Computed values

With r2SCAN+rVV10, we obtain for ZrO2:Sc (Pca2₁, 6.25% cation-site substitution, 1.56% of O sites vacant for charge balance) (Zr30Sc2O63 SQS (one configuration), (001) film strained biaxially by -1%, collective polarization reversal with role reversal of polar and spacer layers) (remark: not checked against measurements) a switching barrier Eb of 37.5 meV per formula unit, a total energy change on polarization reversal with the dopant configuration frozen of 15.1 meV per formula unit and a c-axis spontaneous polarization, half the polarization change on switching of 52.2 μC/cm2.
Calculations on the reaction Mo(NtBu)2(NMe2)2 → C12H29MoN4* + H* (by C-H scission; Mo(NtBu)2(NMe2)2 = bis(tert-butylimido)bis(dimethylamido)molybdenum) on Mo(110) (clean surface) (1.54 nm² surface unit cell) with r2SCAN+rVV10 yield a dTS(C–H) of the bond cleaved in the reaction of 1.56 Å and a lower bound on the magnitude of the imaginary vibrational frequency at the transition state of 1220 cm^-1.
Calculations on silver antimony ditelluride (AgSbTe2) [R-3m, rhombohedral] (r2SCAN-optimized geometry) with r2SCAN+SOC (remark: without dispersion, so weakly bound layers or chains may lie too far apart; the lattice has imaginary phonons at 295 K in one or more functionals) yield a ballistic conductance per unit area across the (0001) plane of 0.161 ×10¹⁵ S/m², a ballistic conductance per unit area across the (10-10) plane of 0.162 ×10¹⁵ S/m², a ballistic conductance per unit area across the (11-20) plane of 0.160 ×10¹⁵ S/m² and a ballistic conductance per unit area across the (10-11) plane of 0.158 ×10¹⁵ S/m².
With HSE06, we obtain for Sn on Si's site in beta-Si3N4 [P63/m] (in its lowest form at each charge) (remark: not checked against measurements) a minimum eigenvalue of the elastic dipole tensor P(q = -2), electron chemical potential at the VBM (positive for a defect that expands the host) of 8.3 eV, an elastic dipole tensor, middle principal component, q = -2, EF at VBM, positive if the defect expands the lattice of 9.7 eV and a largest elastic dipole eigenvalue at charge -2, Fermi energy at the valence-band maximum (positive if the lattice expands) of 29.9 eV.
Calculations on Rh/Rh(111), single adatom at an A-type step with alternating Rh and Ta edge atoms with r2SCAN+rVV10 (remark: the slab's magnetism may be an artefact; the added element's arrangement is assumed) yield an adsorption energy difference between the foot of the step and the terrace (step minus terrace, negative if the step is favored) of -1.538 eV.
With PBE0-D3(BJ)//ωB97X-D3(BJ), we obtain for the gas-phase dissociation BH(AsH3) → B(AsH3) + H (remark: not checked against measurements; a ground state's spin is unsure; a species has a lower, rearranged form; the neutral has a lower form) a BDE(0 K) of 3.71 eV.
Calculations on hydroxylated anatase TiO2(001), with 4.7 terminal OH per nm², after replacing 1.6 OH per nm² by F (1.28 nm² cell) with r2SCAN+rVV10 (remark: a rebuilt layer, which a real surface needn't reach) yield a slab VBM vs. vacuum of -8.34 eV and a lowest unoccupied state of the slab, referenced to the vacuum level of -5.52 eV.
Calculations on atomic H on the Ni-terminated δ-Ni2Si(100) surface (axes b < a < c, 1.9 H atoms/nm², most stable site) with RPBE on rescaled rev-vdW-DF2 geometries (remark: the same calculation in rev-vdW-DF2 missed its lab check on pure metals; the clean slab may be magnetic) yield a chemisorption energy of hydrogen (reference: 0.5 H2 gas, exothermic negative) of -0.16 eV.
With RPBE-D3//r2SCAN+rVV10, we obtain for atomic N/GaN(10-10), clean surface (coverage 1.01 per nm², reacted: N2 (with N from the surface, unbound)) (remark: not checked against measurements; other products may be lower) a reactive adsorption energy relative to the gas-phase molecule (negative = exothermic) of -4.16 eV.
With HISS, we obtain for the gallium-vacancy pair (Ga_Si–Va_Si) in zinc blende GeSi (chemically ordered alloy, total spin moment of 0 μ_B in the -1 charge state and 1 μ_B in the -2 charge state) (remark: the same atoms are lower as another defect; the spin is unsure; a lower electronic state was found; the pair isn't bound at some charges; from an extrapolated curve; such barriers missed their lab check, and real ones can be far lower) a classical barrier to electron trapping by the defect in charge state -1, from configuration-coordinate curves of 0.22 eV.
Calculations on the appearance of Cl⁺ from gaseous InCl3(PH3) under electron impact (co-products: InCl2(PH3) + 2 e⁻) with CCSD(T)//ωB97X-D3(BJ) (remark: not checked against measurements) yield a thermochemical threshold at 0 K of 16.84 eV.
Calculations on the ligand transfer F* + SiCl2(CH3)2 → Cl* + SiFCl(CH3)2, which hands Cl to a top Ga atom (originally bonded to 5 F) on GaF3(01-12) (5-fold-coordinated site) (surface unit cell of 2.01 nm²) with rev-vdW-DF2//r2SCAN+rVV10 (remark: not checked against measurements; the ligand ends on another atom) yield a ΔEr from isolated reactants to desorbed products of -0.66 eV and a desorption energy of the volatile product of 0.63 eV.
Calculations on the gas-phase dissociative ionization e⁻ + CF2=CFCH=CH2 → CH2CHCCF2⁺ + F + 2 e⁻ (parent molecule: 1,1,2-trifluoro-1,3-butadiene) with CCSD(T)//ωB97X-D3(BJ) yield a thermochemical threshold at 0 K of 13.47 eV.
With r2SCAN, we obtain for Si3Ge in the P-4m2 structure with 2.08% substitution of Si by Te (7.5×10²⁰ cm⁻³) (ordered alloy, periodic array of neutral dopants, site beside 2 Si and 2 Ge, at the undoped r2SCAN lattice, site symmetry mm2, no spin-orbit coupling) (remark: the same calculation in HSE06 missed its lab check; another form is close in energy, and other methods may prefer it) a calculated doped-minus-undoped band gap difference using the host-like band edges of 0.009 eV.
Calculations on an O vacancy with added NH near the interface of amorphous Al2O3 on amorphous InGaZn4O7 (0.1 Å into the amorphous Al2O3 from interface 1) with HSE06 (remark: one site in one model; the passivant doesn't stay bonded at the defect; includes a wider rearrangement of the stack; this method missed its lab check) yield a thermodynamic transition level ε(+2/0) relative to the valence band maximum of amorphous InGaZn4O7 of 1.51 eV.
With r2SCAN-D4//ωB97X-D3(BJ), we obtain for gaseous Sb(OMe) (name: methoxoantimony) (remark: the singlet is spin-contaminated, so the true gap is probably about twice this) a singlet–triplet electronic energy gap (ES − ET) of 0.26 eV.
With transition-state theory on r2SCAN+rVV10 (no better than guessing on published processes), we obtain for the initial uptake of MoCl5 after the inhibitor diethyl disulfide (100 Pa; a layer with a one-molecule gap in each cell wherever it stays) on pair of bare Mo(110) and, as its reference, amorphous SiO2 with 4.1 OH/nm² (precursor pressure of 10 Pa) (remark: this method missed its lab check on sticking probabilities; first steps on ideal surfaces, not a film's selectivity; one patch of a glass that a learned potential made; the slab has a lower form; this approach missed its lab check on selectivity; uptake on Mo(110) is rough; uptake on SiO2 may be too low) a log10 of the uptake rate ratio of Mo(110) to SiO2 at 250 °C of 1.0, a log10 of the uptake rate ratio of Mo(110) to SiO2 at 400 °C of 1.8 and a log10 of the uptake rate ratio of Mo(110) to SiO2 at 550 °C of 2.2.
Calculations on an O atom (bonded to C, and to Ru of the surface; one of 3 alike) of intact adsorbed tricarbonyl(2,3-dimethylbutadiene)ruthenium on 0.25 ML O(hcp)/Ru(0001)-(2×2) (at a coverage of 0.99/nm²) with RPBE ΔSCF on r2SCAN+rVV10 geometries (remark: not checked against measurements; at best metastable, as a reacted form is lower) yield a ΔEB(O 1s) with Φ of the adsorbate-free surface added, referenced to the O site bonded to C in gaseous Ru(2,3-dimethylbutadiene)(CO)3 of -2.85 eV.
Calculations on the reaction AlH(N(CH3)2)2* → AlH(N(CH3)2)* + N(CH3)2* on Al-terminated RuAl(100) with optB88-vdW//rev-vdW-DF2 (remark: this method puts whole depositions too far uphill) yield a ΔE of reaction with adsorbates at infinite separation of 0.86 eV.
Calculations on an isolated pair of neutral Si and Ir atoms (lowest electronic state found, classical scattering by the repulsive part of the potential, by centre-of-mass energy) with scalar-relativistic MP2 (remark: not checked against measurements) yield a diffusion cross-section Q⁽¹⁾ at E = 100 eV of 3.86 Å², a diffusion cross-section Q⁽¹⁾ at E = 300 eV of 2.45 Å² and a diffusion cross-section Q⁽¹⁾ at E = 1000 eV of 1.29 Å².
Calculations on I atom loss from gaseous CoI2 to form CoI with PBE0-D3(BJ)//ωB97X-D3(BJ) (remark: not checked against measurements; includes a large, rough spin-orbit shift) yield a BDE(0 K) of 2.99 eV.
With rev-vdW-DF2, we obtain for CH3C(CH2)(CH3)N on Si-terminated tetragonal MoSi2(112) (remark: this method missed its lab check; the surface itself rearranges) an E_f [CH4(g)/NH3(g)/H2(g) reference] of 1.82 eV.
Calculations on a cluster of 2 Ir atoms on the bare (0001) surface of α-Al2O3 (no reaction with the surface) with PBEsol (remark: the same calculation in r2SCAN+rVV10 missed its lab check; the heaped form may be barely stable, or a saddle; the flat form isn't level) yield an energy of the heaped or upright form less the flat-lying form of 0.73 eV.
Calculations on gaseous GaHMe2 (name: hydridodimethylgallium) with CCSD(T)//ωB97X-D3(BJ) yield a vertical IE of 9.96 eV.